Computed values

ZnSiCl6 (R-3) was studied in HSE06@PBE, where its theoretical direct gap Eg,dir equals 3.423 eV.